Compound & Symmetry & System & Functional & Remark & Result \\
\hline
rhombohedral Si7C3Ge4 & R3m & neutral Si monovacancy (V_Si) (site 4 of 7), simulation box of 42 atoms & LDA & - & N(E) within ~0.4 eV of EF 0.155 states/eV per atom \\
orthorhombic ordered Si0.5Ge0.5(010) slab & Imm2 & d_slab = 5.9 Å, hydrogen termination & GGA-PBE & - & electron affinity 3.19 eV \\
trigonal InGaAlAs3 & P3m1 & Zn atom occupying an Al lattice site (Zn_Al), with 11.1% zinc & GGA-PBE & - & lattice parameter a 4.153 angstrom; c 10.24 angstrom; mean dopant-site bond length (CN = 4) 2.499 angstrom; relative change in volume per atom -0.376 % \\
monoclinic ordered SnS1.25Se0.75 & Cm & sheet, 1-layer slab & optB88-vdW & doubtful & ionization potential (IP) 6.45 eV \\
trigonal BeCd3Zn2S6 & P3m1 & Al atom occupying a Cd lattice site (Al_Cd) (site 1 of 3), 1 in every 9 substituted & r²SCAN & - & lattice parameter a 3.890 angstrom; c 19.61 angstrom; mean dopant-site bond length (CN = 4) 2.273 angstrom; relative change in volume per atom -0.500 % \\
monoclinic ZrSn2S6 & C2/m & sheet, 1-layer slab & LDA & - & electron affinity 5.93 eV \\
monoclinic ordered Cd0.75Hg0.25Te(010) slab & Cm & 4.6 Å thick layer & GGA-PBEsol & - & ionization potential (IP) 5.45 eV \\
monoclinic Al6As3Sb2P & Cm & - & B3LYP & - & computed bandgap 2.36 eV \\
monoclinic ordered W0.875Mo0.125 & C2/m & - & r²SCAN & - & N(E) within ~0.4 eV of EF 0.444 states/eV per atom \\
laffittite (AgHgAsS3) & - & - & r²SCAN & - & conduction-band effective mass 0.65 mₑ \\
Hf3C2N & Immm & (001) surface, 9.7 Å film & GGA-PBEsol & - & E_surf 4.30 J m-2 \\
Ba2N & R-3m & (11-20) surface, 3.9 Å film & GGA-PBEsol & doubtful & N(E) within ~0.2 eV of EF 0.495 states/eV per atom \\
tetragonal Li4Cu3AgS4 & I-42m & - & r²SCAN & - & conduction-band effective mass 0.13 mₑ \\
Cs2Rb2WSeO6 & P3 & - & GGA-PBE & doubtful: it includes the strain energy of another functional's geometry & formation energy -1.59 eV atom⁻¹ \\
LiAgCl2 & R-3m & - & GGA-PBEsol & - & lattice parameter a 3.721 angstrom; c 18.47 angstrom \\
rhombohedral ZnBi2Te4 & R-3m & sheet, 1-layer slab & rev-vdW-DF2 & - & average nearest-neighbor distance ⟨dNN⟩ 2.990 angstrom; thickness excluding van der Waals radii 10.84 angstrom; lattice parameter a 4.307 angstrom \\